Computed values

r²SCAN+rVV10 predicts that the band of the skeletal bend at Al bonded to C and three O (the lower in wavenumber of 2 such; 2 modes per cell) at the reacting site before the step O-AlMe(OiPr)* + H2O → O-Al(OH)(OiPr)* + CH4 (earlier: AlMe2(OiPr) monomer binds at O-H and loses Me as CH4) on a-InGaZnO4 terminated by OH at an areal density of 6.9 nm⁻² (in-plane cell area of 1.2 nm²) (remark: such values missed their lab check in r2SCAN+rVV10; one small patch, and a learned potential made the glass) has a harmonic freq. (intensity-weighted avg.) of 440 cm⁻¹ and a harmonic wavenumber after deuteration (H → D) of 408 cm⁻¹.
PBEsol at r²SCAN's lattice gives C on Al's site next to C on Al's site in alpha-Al2O3 [R-3c] (charge +4, Ci symmetry, local vibrational mode: the highest of 6, shared by the defect's C and C) (remark: its lab check passed, but had no case like this) an ω_harm of 1482 cm⁻¹.
PBEsol predicts that the band of the Si-H stretch of SiH bonded to three Si (2 modes per cell) beside the reacting site before the step SiH3Cl(g) → SiH3* + Cl* (at two bonded surface atoms (bare Si and bare Si)) on Si(110) surface with all other sites capped by H (in-plane cell area of 1.3 nm²) has a harmonic freq. (intensity-weighted avg.) of 2082 cm⁻¹.
PBEsol gives the band of the antisymmetric Mo-C stretch of C bonded to three Mo and O (mixed with the skeletal bend at C bonded to three Mo and O; one mode per cell) at the reacting site after the step Ru(dmbd)(CO)3 → Ru(dmbd)(CO)2* + CO* (dmbd = 2,3-dimethylbutadiene) on clean Mo(110) (in-plane cell area of 1.1 nm²) (remark: such values missed their lab check in r2SCAN+rVV10; the product may have lower forms) a harmonic vibrational wavenumber ν̃ of 300 cm⁻¹.
PBEsol gives the band of the O-H stretch of OH bonded to Ru and Si (one mode per cell) at the reacting site before the step O-Ru(C5H5)* + H2O + H2O → O-Ru(OH)* + CpH + H2O (earlier: RuCp2 binds at O-H and loses Cp as CpH) on hydroxylated (101) face of α-cristobalite SiO2 with 4.9 OH nm⁻² present as single silanols (in-plane cell area of 1.6 nm²) (remark: such values missed their lab check in r2SCAN+rVV10) a harmonic vibrational wavenumber ν̃ of 3694 cm⁻¹.
r²SCAN+rVV10 predicts that the band of the symmetric C-H stretch of CH3 bonded to C (2 modes per cell) at the reacting site after the step Cu(acac)2 → Cu(acac)* + acac* on clean Ru(0001) (in-plane cell area of 1.0 nm²) (remark: such values missed their lab check in r2SCAN+rVV10; the product may have lower forms) has a harmonic freq. (intensity-weighted avg.) of 3011 cm⁻¹, an anharmonic frequency (Morse estimate) of 2883 cm⁻¹ and a harmonic wavenumber after deuteration (H → D) of 2164 cm⁻¹.
PBEsol at r²SCAN's lattice gives Si on Ga's site next to Zn on Ga's site in CuAu-I ordered InGaAs2 [P-4m2] (In and Ga in alternate (001) planes (the real alloy is mostly random), charge 0, Cs symmetry, local vibrational mode: the 2nd highest of 3, mainly a stretch of As-Si) a harmonic frequency calculated in the 64-atom host supercell with one k-point of 344 cm⁻¹.
rev-vdW-DF2 predicts that the band of the antisymmetric N-C stretch of CH3 bonded to N (one mode per cell) at the reacting site after the step N-H* + SiMe3(NMe2) → N-SiMe2(NMe2)* + CH4 on (0001) surface of β-Si3N4 bearing 6.0 NH2 and 6.0 NH per square nanometer (in-plane cell area of 1.5 nm²) (remark: such values missed their lab check in r2SCAN+rVV10; the product may have lower forms) has a harmonic vibrational wavenumber ν̃ of 1160 cm⁻¹.
r2SCAN gives C on O's site next to Ge on Zr's site in monoclinic ZrO2 [P21/c] (charge +2, at a 3-fold site of O, C1 symmetry, local vibrational mode: the highest of 2, mainly a stretch of O-C) (remark: its lab check passed, but had no case like this) an ω_harm of 1427 cm⁻¹, a harmonic vibrational wavenumber after ¹²C → ¹³C isotopic substitution of the defect's C of 1390 cm⁻¹ and a ¹⁸O-labelled mode wavenumber in the harmonic approximation (label replacing one ¹⁶O at 1.27 Å from the C of the defect) of 1406 cm⁻¹.
rev-vdW-DF2 gives the band of the C-O stretch of CO bonded to Mo (the 2nd highest in wavenumber of 3 such; one mode per cell) at the reacting site after the step Mo(CO)6 → Mo(CO)5* + CO* on clean W(110) (in-plane cell area of 1.1 nm²) (remark: such values missed their lab check in r2SCAN+rVV10; the product may have lower forms) a harmonic vibrational wavenumber ν̃ of 2006 cm⁻¹.
r2SCAN gives a complex of a P-on-In antisite and a P-on-In antisite (PIn–PIn) in zinc-blende indium phosphide [F-43m] (charge +2, Cs symmetry, local vibrational mode: the 5th highest of 12 found about its light atoms) (remark: the defect has a further local mode, which wasn't calculated; further local modes may be missing; may depend on the cell's size and k-points) an ω_harm of 371 cm⁻¹.
PBEsol predicts that the band of the bend of IrH bonded to 9 Ir (the higher in wavenumber of 2 such; one mode per cell) at the reacting site before the step Me* + H* → CH4 (earlier: CH4 dissociates at a bond to H) on clean Ir(111) (in-plane cell area of 1.0 nm²) (remark: such values missed their lab check in r2SCAN+rVV10) has a harmonic vibrational wavenumber ν̃ of 419 cm⁻¹.
r²SCAN+rVV10 gives a gain peak (mostly the antisymmetric C-H stretch of CH3 bonded to N; the lower in wavenumber of 2 such) in the infrared difference spectrum (after less before, reacting groups only, field normal to the surface, 20 cm-1 line width) of the step O-H* + Hf(NMe2)4 → O-Hf(NMe2)3* + HNMe2 on Si0.5Ge0.5(100) decorated with OH on each dimer's Si atom and H on its Ge atom, zigzag along the row (in-plane cell area of 1.2 nm²) (remark: one random arrangement of the alloy; the product may have lower forms) a harmonic vibrational wavenumber ν̃ of 2969 cm⁻¹.
r2SCAN predicts that a complex of a P atom occupying a N lattice site and a Li atom occupying a Ga lattice site (PN–LiGa) in wurtzite gallium nitride [P6_3mc] (charge -2, C3v symmetry, local vibrational mode: the 7th highest of 7, in a phonon gap) (remark: its lab check passed, but had no case like this) has an ω_harm of 389 cm⁻¹ and a harmonic frequency with ⁶Li replacing ⁷Li at the defect's Li site of 392 cm⁻¹.
RPBE at r²SCAN's lattice predicts that a complex of a H interstitial and an Y atom occupying a Hf lattice site (H_{i}–Y_{Hf}) in HfO2 (hafnium oxide) [Pca2_1] (charge 0, C1 symmetry, local vibrational mode: the highest of 2, mainly a stretch of O-H) has an ω_harm of 3497 cm⁻¹.
r2SCAN predicts that a complex of a H interstitial and a Si atom occupying an As lattice site (H_{i}–Si_{As}) in cubic boron arsenide [F-43m] (charge 0, Cs symmetry, local vibrational mode: the highest of 9, mainly a stretch of B-H) (remark: rough, as the stretch pulls hard on its neighbours) has an ω_harm of 2602 cm⁻¹, a harmonic frequency calculated in the 64-atom host supercell with one k-point of 2620 cm⁻¹, an ω_harm (defect H → D) of 1876 cm⁻¹ and a mode frequency in the harmonic approximation with boron-10 substituted for one boron-11 atom 1.22 Å from the defect's hydrogen of 2607 cm⁻¹.